Q: What does PBEsol give for a single Zr adatom at a B step (with a triangular microfacet) of Al(111) (remark: the same calculation in r2SCAN+rVV10 missed its lab check on metal adatoms; a lower site may have been missed; the adatom is metastable, as it's lower once it enters or rearranges the surface)?
A: The step-foot adsorption energy, E_ads = E(slab+atom) − E(slab) − E(atom) is -5.997 eV.

Q: What does PBEsol give for a single Ru adatom at an A step (with a square microfacet), with Mn in every third site of its edge, of Ru(0001) (remark: the same calculation in r2SCAN+rVV10 missed its lab check on metal adatoms; the added element's arrangement is assumed)?
A: The step-foot adsorption energy, E_ads = E(slab+atom) − E(slab) − E(atom) is -7.417 eV.

Task: estimate the RPBE result for a single Mn adatom at an A step (with a square microfacet) of Ag(111) (remark: the same calculation in r2SCAN+rVV10 missed its lab check on metal adatoms; the adatom is metastable, as it's lower once it enters or rearranges the surface).
Answer: step-foot adsorption energy, E_ads = E(slab+atom) − E(slab) − E(atom) -2.042 eV

Q: What does r2SCAN+rVV10 give for isolated Bi(ads) at step B (triangular microfacet) of Rh(111) (remark: this method missed its lab check on metal adatoms; the slab's magnetism may be an artefact)?
A: The step-foot adsorption energy, E_ads = E(slab+atom) − E(slab) − E(atom) is -5.048 eV.